Computed values

crystal & space group & case & experiment & theory & remark & result \\
\hline
monoclinic ordered Sn1.5Ge0.5SiN4 & #6 & - & - & revPBE & doubtful: it includes the strain energy of another functional's geometry & ΔHf 0.03 eV/atom \\
VMnO4 & Cmmm & - & - & SevenNet-0 (machine-learned potential) & - & lowest Γ-point phonon frequency excluding acoustic modes (imaginary reported as negative) -200.1 cm-1 \\
tetragonal O2PbSSn & #123 & - & - & SevenNet-l3i5 (machine-learned potential) & without LO-TO splitting & highest Γ-point phonon frequency 572 cm-1 \\
orthorhombic In2N4ScY & #25 & Pmm2-ordered, unlike-pair fraction 46% & - & PET-OMat-S (machine-learned potential) & - & mean atomic volume 13.1 Å^3/atom \\
W2Se3Te & Imm2 & - & - & PET-OMat-S+D3(BJ) (machine-learned potential) & without LO-TO splitting & highest Γ-point phonon frequency 299 cm-1 \\
monoclinic Ni3Sb2Sn2 & #8 & - & - & GGA-PBEsol & - & shortest center-to-vertex distance in the Ni coordination polyhedron 2.501 Å; longest Ni–X distance (X = first-shell neighbor) 2.836 Å \\
trigonal HgS2SeZn2 & #156 & - & - & GGA-PBE & - & hole conductivity effective mass (directional harmonic mean) 0.217 m₀ \\
monoclinic SbSn2 & #3 & - & - & PET-MAD-S 1.6 (machine-learned potential) & - & ΔHf 0.14 eV/atom \\
monoclinic ClI2P3Sn6 & #12 & P = 0.5 GPa & - & GGA-PBE & - & mean atomic volume 28.6 Å^3/atom \\
monoclinic O5Ta2 & #12 & initial structure: C2/m & O5Ta2 (β, orthorhombic): formation enthalpy = -2047.3 kJ/mol & MS2 & doubtful: it includes the strain energy of another functional's geometry & ΔHf -2.75 eV/atom \\
orthorhombic CoFe2MnNi8 & #25 & - & - & GGA-PBE & - & unit cell dimension a 3.539 Å; b 3.572 Å; c 10.63 Å; crystal density 8.586 g cm⁻³; mean nearest-neighbour (NN) spacing 2.487 Å; shortest center-to-vertex distance in the Co coordination polyhedron 2.452 Å \\
CrTaS4 & P-6m2 & - & - & rev-vdW-DF2 & - & ΔHf -0.96 eV/atom \\
tetragonal O8PbSiSn2 & #119 & - & - & r²SCAN & - & calculated bandgap 0.70 eV \\
rhombohedral Si5Sn & #155 & - & - & GGA-PBEsol & - & lowest Γ-point phonon frequency excluding acoustic modes (imaginary reported as negative) 79.37 cm-1 \\
monoclinic LaO8Ta2Y & #3 & - & - & SevenNet-l3i5 (machine-learned potential) & - & mean atomic volume 13.4 Å^3/atom \\
rhombohedral Ag2Al2Cu & #160 & - & - & PET-OMat-S (machine-learned potential) & - & ΔHf -0.03 eV/atom \\